Calculations on p-type conduction in InS (indium monosulfide) in P6₃/mmc with r2SCAN + SOC yield a S at carrier concentration 1e+21 cm⁻³ and T = 600 K of 54 μV K⁻¹. Calculations on Zr₂Ta₃Fe in P6₃/mmc with r2SCAN + SOC yield a magnetocrystalline anisotropy energy per unit volume of -1.72 MJ/m³ and a MCA energy of -1.2 meV per magnetic atom. With HSE06 + SOC, we obtain for LaInOSe₂ in P4/nmm an intrinsic thermopower at 900 K with a scattering rate proportional to the density of states of -55 μV K⁻¹. Calculations on Ge substituting for Mo (Ge_Mo) in 2H-molybdenum disulfide in P6₃/mmc (at the chemical potential limit most favorable to the defect) with r2SCAN+rVV10 with HSE06 band edges yield a formation energy at the VBM for charge state -1 of 3.98 eV and a formation energy at the VBM for charge state -2 of 4.83 eV. Calculations on ScMnAu4 in P4/mmm with r2SCAN + SOC yield a magnetocrystalline anisotropy energy per unit volume of 0.63 MJ/m³ and a MCA energy of 0.42 meV per magnetic atom. With r²SCAN, we obtain for Ra₂NiN₂ in I4/mmm a Néel transition temperature of 68 K. With r2SCAN + SOC, we obtain for p-type conduction in Mg₄CdS₅ in P3m1 a S at carrier concentration 1e+18 cm⁻³ and T = 300 K of 507 μV K⁻¹, a S at carrier concentration 1e+19 cm⁻³ and T = 300 K of 311 μV K⁻¹, a S at carrier concentration 1e+20 cm⁻³ and T = 300 K of 126 μV K⁻¹ and a S at carrier concentration 1e+21 cm⁻³ and T = 300 K of 31 μV K⁻¹. Calculations on tetragonal Mg₂NF(001) covered by tetragonal NbP(001) with r2SCAN+rVV10 with HSE06 band edges (remark: this method failed a lab check: a barrier's change between two metals on one substrate) yield an electron Schottky barrier of 2.59 eV and a hole Schottky barrier of 1.08 eV. With r2SCAN+rVV10, we obtain for Ba₄P₂I in R-3m a plasma energy of 0.39 eV, a root-mean-square Fermi velocity of 1.52 ×10⁵ m/s, a figure of merit ρ0λ of 588 ×10⁻¹⁶ Ω m², a smallest principal plasma frequency of 0.09 eV, a maximum plasma energy ħω_p of 0.47 eV and a best-axis ρλ of 407 ×10⁻¹⁶ Ω m². Calculations on MgMnSbO₆ in P-31c with r2SCAN+U yield an elastic modulus c44 of 13.4 GPa and an elastic modulus c15 of -21.6 GPa. With r²SCAN, we obtain for CsAu(IO₃)₄ in C2 a modulus of the gold nuclear quadrupole coupling e²Qq/h of 171 MHz and a highest pure quadrupole resonance frequency of gold of 86.3 MHz. With r²SCAN, we obtain for Sr₃MoO₆ in R-3 a polaron-renormalized electron effective mass of 5.1 m_e. Calculations on NbCoAs in Pnma with r2SCAN + SOC yield a magnetocrystalline anisotropy energy per unit volume of 0.55 MJ/m³, a MCA energy of 0.14 meV per magnetic atom, an anisotropy field of 6.0 T, a dimensionless magnetic hardness (κ) of 3.64 and an upper bound on (BH)_max of 10 kJ/m³. With HSE06 + SOC, we obtain for electrons in the conduction band of Si(CN₂)₂ (silicon dicarbodiimide) in Pn-3m a maximum S²σ/τ at room temperature of 27 ×10¹⁰ W/(m K² s), a maximum S²σ/τ at 600 K of 45 ×10¹⁰ W/(m K² s) and a maximum S²σ/τ at 900 K of 59 ×10¹⁰ W/(m K² s). With r2SCAN + SOC, we obtain for Ca₂CrRuO₆ in C2/m a magnetocrystalline anisotropy energy per unit volume of 0.26 MJ/m³ and a MCA energy of 0.089 meV per magnetic atom. Calculations on GaS/BiTeBr bilayer with r2SCAN+rVV10 with HSE06 band edges (remark: this method failed a lab check: barrier for holes) yield a valence band discontinuity ΔEv (positive if higher in BiTeBr) of -0.092 eV. With r²SCAN, we obtain for VNi3 on α-Ga2O3(0001) an areal energy density of the interface of 1.76 J/m^2. With r2SCAN+rVV10 with HSE06 band edges, we obtain for WS₂/BiTeBr bilayer (remark: this method failed a lab check: barrier for holes) a valence band discontinuity ΔEv (positive if higher in BiTeBr) of -1.038 eV. With r²SCAN, we obtain for Sr3NiAg in C2/m a main component Vzz of the EFG tensor at Ni of -2.48 ×10²¹ V/m², a η of the EFG at Ni of 0.15, a modulus of the nickel nuclear quadrupole coupling e²Qq/h of 9.70 MHz and a highest pure quadrupole resonance frequency of nickel of 4.87 MHz. With r²SCAN, we obtain for La₅AgSn₃ in P6₃/mcm a Curie temperature TC of 244 K, a magnetic ordering temperature in the mean-field approximation of 479 K, a paramagnetic Curie–Weiss temperature of 479 K and a magnon bandwidth of 530 meV. Calculations on the 197Au Mössbauer spectrum of PdAgAu₂ in P4/mmm with r²SCAN yield a quadrupole splitting (QS) at the Au site of 0.34 mm/s, a main component Vzz of the EFG tensor at Au of 3.22 ×10²¹ V/m² and a η of the EFG at Au of 0.00. Calculations on SrCa3Au in Pm-3m with r²SCAN yield a η of the EFG at Ca of 0.00. With HSE06 + SOC, we obtain for electrons in LiP in P21/c a maximum S²σ/τ at room temperature of 7.8 ×10¹⁰ W/(m K² s), a maximum S²σ/τ at 600 K of 24 ×10¹⁰ W/(m K² s) and a maximum S²σ/τ at 900 K of 41 ×10¹⁰ W/(m K² s). With r2SCAN+U, we obtain for RbFe(SO₄)₂ in P-3 (for T = 300 K) a four-phonon scattering as a percentage of all scattering of heat-carrying phonons of 17 and a percentage of κ_lat carried by phonon coherences of 11.